{"formula": "ordered Hf0.25Zr0.5Ti0.25O2", "sg": "I-42m", "case": "under biaxial strain of +2% in the (001) plane", "xc": "DFT-r2SCAN", "remark": "without LO-TO splitting", "highest Γ-point phonon frequency [cm-1]": 725}
{"formula": "Mn2Ge", "sg": "P6_3/mmc", "case": "sheared by +4.5% between the [0001] and [11-20] axes", "xc": "DFT-HSE06", "remark": "doubtful; without LO-TO splitting", "highest Γ-point phonon frequency [cm-1]": 223}